DFT results

compound  space group  case  theory  result
trigonal Cd4SSe2Te  P3m1  neutral cadmium-site vacancy (next to 3 Se and 1 Te), 32-atom cell  r2SCAN+D3(BJ)  calculated widest gap in the density of states around EF 0.880 eV; calculated energy gap between occupied and unoccupied states 0.000 eV
rhombohedral ZrTi4N5  R-3m  -  SevenNet-0 (machine-learned potential)  c44 179.9 GPa; Poisson's ratio from the Hill-averaged bulk and shear moduli 0.298